DFT results

Na$_{2}$NiO$_{4}$Pb in #10 was studied in optB86b-vdW (remark: doubtful: it includes the strain energy of another functional's geometry), where its formation energy from the elements equals -1.31 eV per atom. Within SevenNet-0 (machine-learned potential), BiBrO$_{2}$Sr in #11 is found to have a formation energy from the elements of -2.01 eV per atom. Within GGA-PBEsol, Co$_{4}$Ge$_{3}$SiW$_{2}$ in #38 is found to have a formation energy from the elements of 0.10 eV per atom. Lu$_{2}$MoO$_{6}$ in #121 was studied in r²SCAN, where its formation energy from the elements equals -3.11 eV per atom.